Computed values

At the rev-vdW-DF2 level, CoF3 (R-3c) (remark: open d shells are described poorly without a U) shows a shortest Co-F interatomic distance of 1.857 Å and a nearest-neighbour F-F distance of 2.620 Å.